First-principles data

Within GGA-PBEsol, rock-salt PbSe (space group Fm-3m) is found to have an E_form of -0.54 eV atom⁻¹. Measurements on it find a formation enthalpy of -102.9 kJ/mol (298 K).
Within MACE-MPA-0 (machine-learned potential), Ag3In4Sb (space group Pm) is found to have an E_form of 0.01 eV atom⁻¹.
Within LAK, F2Sn (space group Fm-3m) (remark: doubtful: it includes the strain energy of another functional's geometry) is found to have an E_form of -2.45 eV atom⁻¹. Experimentally, F2Sn (monoclinic, C2/c) has a formation enthalpy of -649 kJ/mol.
Within MACE-MPA-0 (machine-learned potential), AlBGa3InP6 (space group P1) is found to have an E_form of -0.30 eV atom⁻¹.